First-principles data

| formula | space group | system | theory | remark | result |
|---|---|---|---|---|---|
| MnP-type ZrTe | Pnma | (001) surface, ending in Te over Zr | r²SCAN | - | surface energy 1.1 J/m^2 |
| Bi8Se7 | P-3m1 | - | r²SCAN+rVV10 | - | Fermi-level density of states g(EF) in the presence of SOC 0.07 per eV per atom |
| CaIrO3-type magnesium metagermanate | - | (001) surface, terminated by half a layer of MgO, with O beneath, from the bulk band edges | HSE | - | CBM depth below vacuum 5.9 eV |
| BaAg6F12 | R-3m | (10-11) surface, ending in Ag (out of AgF2) over 2 F (out of AgF2) and 2 F | r²SCAN | - | surface energy 0.5 J/m^2 |
| TiSnO4 | Cm | nitrogen atom occupying an oxygen lattice site, at (0.79, 0, 0.45), Wyckoff 2a | HSE | - | (0/-1) acceptor level above the valence band 1.76 eV; (0/-1) acceptor level below the conduction band 1.91 eV |
| lanthanum calcium borate | C2 | (001) surface, terminated by half a layer of O, with O and LaBO2 beneath, from the bulk band edges | r²SCAN | - | CBM depth below vacuum 1.6 eV |
| PdGeS3 | C2/m | missing sulfur atom, 4i site, fractional coordinates 0.42, 0, 0.71, growth regime where this defect forms most readily | r²SCAN+rVV10 with HSE06 band edges | - | formation energy for EF in the middle of the band gap 1.47 eV |
| Sr2Ti2O5 | P4/mmm | (001) surface, terminated by half a layer of Sr, with 2 O beneath | r²SCAN | - | Δz of surface Sr (positive away from the slab center) -0.16 Å |
| CrVO4-type iron vanadate | - | (011) surface, terminated by 3 O, with O beneath, from the bulk band edges | r²SCAN+U | - | VBM depth below vacuum 8.3 eV |
| MgSiAsP | Cc | missing magnesium atom | r²SCAN with HSE06 band edges | further charges may be stable | unpaired electron count at charge +2 0.00; unpaired electron count at charge -1 1; unpaired electron count at charge -2 0.00 |
| cubic yttrium oxide | Ia-3 | magnesium atom occupying an yttrium lattice site, Wyckoff position 24d at (0.28, 0, 0.25) | r²SCAN with HSE06 band edges | further charges may be stable | PL FWHM (300 K, electron capture, initial charge 0) 0.64 eV |
| Li3TlTiS4 | P-43m | europium atom occupying a lithium lattice site | DD-RSH-CAM | further charges may be stable | (+2/+1) double donor level above the valence band 0.75 eV; (+2/+1) double donor level below the conduction band 3.85 eV; (+1/-1) transition level above the valence band 2.93 eV; (+1/-1) transition level below the conduction band 1.67 eV |
| zincblende gallium phosphide | - | missing phosphorus atom next to a silicon atom occupying a gallium lattice site | HSE | Si_Ga–v_P can rearrange into a lower defect | metastable (+2/+1) double donor level above the valence band 0.92 eV; metastable (+2/+1) double donor level below the conduction band 1.32 eV; metastable (+1/0) donor level above the valence band 0.75 eV; metastable (+1/0) donor level below the conduction band 1.49 eV |
| magnesium gallate | P4122 | zinc atom occupying a gallium lattice site, 4c site (0.25, 0.25, 0.38) | HSE | further charges may be stable | (0/-1) acceptor level above the valence band 0.80 eV; (0/-1) acceptor level below the conduction band 3.95 eV |
| scandium iodide | R-3 | tellurium atom occupying an iodine lattice site, growth conditions most conducive to defect formation | r²SCAN+rVV10 with HSE06 band edges | - | formation energy for EF in the middle of the band gap 1.14 eV |
| Ag2CdGeTeSe3 | Cm | missing cadmium atom, growth conditions most conducive to defect formation | r²SCAN+rVV10 with HSE06 band edges | - | formation energy for EF in the middle of the band gap 1.00 eV |